compound	symmetry	system	method	remark	result
CaGeTe2	R-3m, rhombohedral	under 2 GPa	r2SCAN meta-GGA	-	atomic volume 29 Å³ per atom
RbLi2PBr6	R-3	-	DFT (PBEsol)	-	elastic stiffness constant C33 20.12 GPa; elastic stiffness constant C44 4.44 GPa; Poisson's ratio (Hill) 0.270; isotropic aggregate VP 2.682 km s⁻¹; S-wave velocity of the polycrystalline material 1.506 km s⁻¹; θD from elastic constants 159.6 K
KTlCu2BrCl3	P1, triclinic	-	HSE06 hybrid DFT	doubtful	ΔE_mix vs. I222 KTlCu2Cl4 and I222 KTlCu2Br4 2.864 meV per atom
SrPd3Au2	P6/mmm, hexagonal	-	DFT-LDA	-	atomic volume 19 Å³ per atom